First-principles data

formula	system	functional	remark	intensity-weighted band centre (harmonic) [cm-1]
α-cristobalite SiO2(101) with 4.9 single silanols per nm²	band of the antisymmetric deformation of CH3 bonded to C (4 modes per cell) at the reacting site after the step O-SiMe3* + AlMe2(OiPr) → O-AlMe(OiPr)* + SiMe4 (earlier: SiMe3(NMe2) binds at O-H and loses NMe2 as HNMe2), 1.6 nm² cell	GGA-PBEsol	such values missed their lab check in r2SCAN+rVV10; the product may have lower forms	1416